Calculated properties

formula & space group & system & functional & remark & result & experiment \\
\hline
2H-aluminium phosphide & - & +2% biaxial strain in the (0001) plane, other dimensions held & r2SCAN meta-GGA & - & calculated bandgap 2.3 eV & unstrained AlP (F-43m): band gap = 2.52 eV \\
Cr1 Te2 Zn1 & R-3m & - & WC & not the ground state & average DOS within approximately ±0.2 eV of the Fermi level 0.441 states/eV per atom; Fermi velocity averaged over the Fermi surface 4.423 10⁵ m/s; degree of spin polarisation around EF 3.07 %; maximum spin magnetic moment on a single atom 3.157 Bohr magnetons & - \\
η2-AlCu & C2/m & - & DFT (PBE) & - & average DOS within approximately ±0.2 eV of the Fermi level 0.206 states/eV per atom & - \\
Ba2 O6 Pb1 Sn1 & P4/mmm & - & DFT (PBEsol) & - & isotropic shear modulus μ (Hill approximation) 79.75 GPa; VRH Young's modulus 198.2 GPa; elastic stiffness constant C11 253.2 GPa; elastic stiffness constant C12 67.51 GPa; elastic stiffness constant C13 65.68 GPa; elastic stiffness constant C33 249.0 GPa & - \\
tantala (Ta2O5) & Cm & - & DFT (PBEsol) & - & hole effective mass (harmonic mean over directions) 2.103 m0 & - \\
MgI2 & - & sheet & MS2 & - & EA 2.5 eV & - \\
Hf1 N2 Nb1 & P-6m2 & - & LAK & doubtful: it includes the strain energy of another functional's geometry & heat of formation -1.4 eV atom⁻¹ & - \\
ordered In0.5Ga0.5Se & P3m1 & +0.75% biaxial strain in the (0001) plane & r2SCAN+D3(BJ) & - & hole effective mass (harmonic mean over directions) 0.273 m0; strain energy Es 0.802 meV per atom; average in-plane stress (σxx + σyy)/2 (tensile > 0) 0.738 GPa & - \\